Compound	Symmetry	System	Theory	Remark	Result	expt.
Ga4P3As	P-43m	on the lattice of Ga4P3Sb	r²SCAN	-	calculated band gap 1.40 eV	GaP0.75As0.25 (alloy, F-43m): band gap = 2.12 eV (300 K, indirect, single-crystal epitaxial film, optical measurement)
B3NP2	P3m1, trigonal	-	r²SCAN	-	density 3.074 g cm⁻³; mean distance to the closest neighbouring atom 1.767 Å; length of lattice vector a 3.030 Å; c-axis length 14.73 Å; N-site bond length averaged over the 4 nearest neighbours 1.753 Å	-
ordered Na0.5Li0.5SnBr3	R3, rhombohedral	-	r²SCAN	-	elastic Debye temperature θD 109.3 K	-
Ba3CaTe4	P4/mmm	-	PBEsol	-	volume 39.5 Å3/atom	-
Hf4InRh	P4/mmm, tetragonal	+1.2% biaxial strain in the (001) plane	PET-OMAD-S (machine-learned potential)	-	volume 20.1 Å3/atom	-
SrBaO4	C2/m	-	WC	-	calculated band gap 2.37 eV	-
MgPd2Sb	Immm	-	LDA (VWN)	-	density of states N(E) averaged over approximately EF ± 0.4 eV 0.324 states/eV per atom	-
As4B2Ga3Sb	Imm2, orthorhombic	-	PET-OMat-S (machine-learned potential)	-	elastic Debye temperature θD 352.4 K	-
Pb3S4Sn	R-3m, rhombohedral	-	r²SCAN	-	volume 26.1 Å3/atom	-
InAl2N3	P3m1	-	r²SCAN	-	length of lattice vector a 3.227 Å; c-axis length 8.024 Å; density 4.838 g cm⁻³; mean distance to the closest neighbouring atom 1.918 Å; minimum first-shell distance around N 1.853 Å; d_max from N to its first coordination shell 2.179 Å	-
Ga3PSb2	P3m1, trigonal	+1.5% shear strain between [0001] and [11-20]	r²SCAN	-	mean distance to the closest neighbouring atom 2.501 Å; minimum first-shell distance around P 2.361 Å; d_max from P to its first coordination shell 2.517 Å	-
NbSeSi	P4/nmm, tetragonal	-	r²SCAN	-	density of states N(E) averaged over approximately EF ± 0.4 eV 0.413 states/eV per atom	-
Ag2Ga3PdSr3Zn3	Cm, monoclinic	-	r²SCAN	-	average distance from Pd to its 6 nearest neighbors 2.636 Å; average distance from Ag to its 6 nearest neighbors 2.693 Å	-
Au2LaZn2	I4/mmm, tetragonal	+1% uniaxial strain along [001]	r²SCAN	-	density of states N(E) averaged over approximately EF ± 0.2 eV 0.564 states/eV per atom	-
Ba3La	P-6m2, hexagonal	-	SevenNet-0 (machine-learned potential)	-	isotropic shear modulus μ (Hill approximation) 3.84 GPa; Hill Young's modulus EH 10.28 GPa; elastic constant C11 17.32 GPa; elastic constant C12 9.59 GPa; elastic constant C13 6.34 GPa; elastic constant C33 15.81 GPa	-
Ag2GeMgSe2Te2	C2, monoclinic	on the lattice of Ag2CdGeSe2Te2	evGW0@r²SCAN	-	calculated band gap 1.00 eV	-
CuPN2	I-42d	-2.4% biaxial strain in the (110) plane	PBEsol+U	-	ε∞ (isotropic average) 5.940; direction-averaged n(0) 2.437	-
As2Ba3N8O6P4	P-1, triclinic	-	PBEsol	-	static relative permittivity 12.7	-
AgInLiZn	F-43m, cubic	-	HSE06	without LO-TO splitting	ω_max(Γ) 303 cm⁻¹	-
1T-PtS2	P-3m1, trigonal	+1.12% shear strain between [1-100] and [0001]	MACE-MPA-0+D3(BJ) (machine-learned potential)	-	frequency of the lowest Γ-point optical mode (negative values denote imaginary frequencies) 276.1 cm⁻¹	-
ordered Cs0.75Rb0.25Br	Cmmm, orthorhombic	+1% uniaxial strain along [001]	TASK	-	calculated band gap 7.56 eV	-
Au2CuTa	P4mm, tetragonal	-	LDA	-	density of states N(E) averaged over approximately EF ± 0.2 eV 0.591 states/eV per atom	-
NbCu2Al3	P4/mmm	-	PET-OMAD-S (machine-learned potential)	-	bulk elastic modulus 125 GPa	-
BaBiCu	P-6m2, hexagonal	-	PBEsol	-	density of states N(E) averaged over approximately EF ± 0.2 eV 0.319 states/eV per atom; mean magnitude of the group velocity on the Fermi surface 2.074 10⁵ m/s	-